Computed values

K₂MnI₂Cl₄ (#139) was studied in r2SCAN, where its net spin moment equals 0.33 μB/atom.
Within r2SCAN, N at the O position (site 2 of 3) in barium iridium oxide Ba₂Ir₃O₈ (#12) (1 out of 16) is found to have a unit-cell parameter a of 11.98 Å, a lattice parameter b of 6.406 Å, a lattice parameter c of 5.457 Å, an average distance from the dopant site to its 2 nearest neighbors of 1.885 Å and a per-atom volume change ΔV/V_0 of -0.016 %.
The (100) facet of calcium rhodium phosphide CaRhP (#109) (slab thickness = 8.2 Å) was studied in r2SCAN+SOC, where its vacuum work function equals 3.25 eV.
Within vdW-DF2, Zn substituting for In (site 1 of 3) in Au4In7Bi (P-43m) (1 in 14) is found to have a density of states N(E) averaged over approximately E_F ± 0.4 eV of 0.333 states/eV per atom.
YNbSi (I4/mmm) was studied in HISS, where its density of states N(E) averaged over approximately E_F ± 0.2 eV equals 0.726 states/eV per atom.
The (112̄0) facet of PtCuAl₃ intermetallic (#156) (slab thickness = 4.2 Å) was studied in EAM (force field), where its surface energy equals 1.14 J m⁻².
Within SevenNet-l3i5 (machine-learned potential), the (110) facet of NbW intermetallic (#38) (slab thickness = 8.3 Å) is found to have a surface energy of 3.50 J m⁻².
A neutral Fe-on-Ni antisite (next to 4 B, 1 Fe and 10 Ni) in FeNi3B2 (C2) (36-atom cell) was studied in PBEsol, where its density of states N(E) averaged over approximately E_F ± 0.4 eV equals 0.732 states/eV per atom, its spin polarization near E_F equals -26.85 %, its total spin magnetic moment of the cell equals 14.93 Bohr magnetons and its max. atomic spin moment m_s equals 1.939 Bohr magnetons.
An atomically thin sheet of BaSeS (#63) (3 layers thick) was studied in HSE06+D3, where its nearest-neighbor distance averaged over all atoms equals 2.569 Å, its geometric thickness (center to center of the outermost atoms) equals 26.38 Å and its mean interlayer d-spacing equals 9.699 Å.
Within HSE12s, a thin (001)-oriented layer of niobium germanide NbGe (approximately 10 Å thick, with Ta on the outermost Nb sites) is found to have a vacuum work function of 4.17 eV.
Within HSE06, a neutral As vacancy (site 2 of 2) in La₅As₄Sb (#71) (50-atom supercell, elemental reference states) (remark: doubtful: it includes the strain energy of another functional's geometry) is found to have a ΔE_f of 3.44 eV.
Within PBEsol, the (11-20) surface of Mn2Fe5Co (P3m1) (6.1 Å film) (remark: doubtful) is found to have a density of states N(E) averaged over approximately E_F ± 0.2 eV of 1.275 states/eV per atom, a spin polarization near E_F of 7.77 % and a max. atomic spin moment m_s of 3.028 Bohr magnetons.